- LiF(100), ligand transfer F* + Ga(NMe2)3 → NMe2* + GaF(NMe2)2, which hands NMe2 to a top Li atom (originally bonded to 5 F), 1.18 nm² cell: ωB97M-V//r2SCAN+rVV10 (remark: r2SCAN+rVV10 missed its lab check on barriers; a higher saddle may lie on the way; a lower path may exist; no saddle was found; the product has a lower form) overall energy barrier, desorption included (largest energy rise from any state to any later state) 4.26 eV
- N on O's site near the interface of amorphous HfO2 on amorphous InGaZn4O7, 4.0 Å into the amorphous InGaZn4O7 from interface 2, at a site bonded to 1 Ga + 2 Zn: HSE (remark: one site in one model; a metastable level; the glass itself may hold the carrier; includes a wider rearrangement of the stack; not converged with the cell's size; this method missed its lab check) E(+4/+3) − E_V, with E_V of amorphous InGaZn4O7 1.97 eV, CTL (+4/+3) depth below the a-InGaZn4O7 CBM 0.51 eV, E(+4/+3) − E_V, with E_V of amorphous HfO2 1.99 eV, CTL (+4/+3) depth below the a-HfO2 CBM 3.56 eV
- amorphous ternary oxide containing indium and zinc in a mole ratio of 1 to 1, Zn atom (neighbours O at 1.98, 1.99 and 2.01 Å; H at 1.61 Å; nearest metal Zn at 2.92 Å; 1.61 Å from the defect) at interstitial H (charge -1; as H on metal; nearest metals Zn at 1.6 Å, In at 2.0 Å, In at 2.7 Å, Zn at 2.7 Å and Zn at 2.8 Å): LAK ΔSCF on r2SCAN geometries (remark: not checked against measurements; a learned potential made the glass; usually not the lowest form at this charge; includes a lasting rearrangement of the glass; without the cell's charged background, about 0.2 eV higher per unit of positive charge) Zn 2p binding energy relative to the average for zinc in the defect-free film 0.29 eV
- m-zirconia, chlorine at the oxygen position (Cl_O), O site surrounded by 3 Zr atoms averaging 2.09 Å away, m_tot(q = +3) = 0 μB, m_tot(q = +2) = 1 μB, q = +2 not in its ground-state configuration: HSE (remark: it has rearranged away from the named sites; the same atoms are lower as another defect; one charge is never the lowest (negative U); the host also self-traps holes; such energies were too low in their lab check) vertical photoionization energy for hole emission from charge state +3 4.31 eV